Simulation summary

Ag2CuNTe4 [P-421m] by hybrid DFT (HSE06) (remark: doubtful: it includes the strain energy of another functional's geometry) => E − E(I-4 ordering) 2.965 meV/atom